DFT results

We ran HSE06 fit to orders on VTi₂O₅ in Cc, no. 9 (transition: Néel) and found that its mean-field Néel temperature T_N from HSE06 energy mapping is 140 K, its HSE06 Weiss constant from a fit to ordered spin states is -119 K, its magnon bandwidth from HSE06 energy mapping is 28 meV and its HSE06 magnon velocity vm by the energy-mapping method is 12.1 km/s.
When TaCo₂O₅ in P1̄, no. 2 (transition: Néel) is calculated with HSE06 fit to orders, the mean-field Néel temperature T_N from HSE06 energy mapping is 47 K, the HSE06 Weiss constant from a fit to ordered spin states is -21 K, the magnon bandwidth from HSE06 energy mapping is 11 meV and the HSE06 magnon velocity vm by the energy-mapping method is 4.3 km/s.
We ran HSE06 fit to orders on TiTcO4 in I41md (transition: Néel) and found that its mean-field Néel temperature T_N from HSE06 energy mapping is 235 K, its HSE06 Weiss constant from a fit to ordered spin states is -409 K, its magnon bandwidth from HSE06 energy mapping is 44 meV and its HSE06 magnon velocity vm by the energy-mapping method is 10.3 km/s.
When tungsten pentoxide (W₂O₅) in Cmcm, no. 63 (transition: Néel) is calculated with HSE06 fit to orders, the mean-field Néel temperature T_N from HSE06 energy mapping is 623 K, the HSE06 Weiss constant from a fit to ordered spin states is -511 K, the magnon bandwidth from HSE06 energy mapping is 195 meV and the HSE06 magnon velocity vm by the energy-mapping method is 57.9 km/s.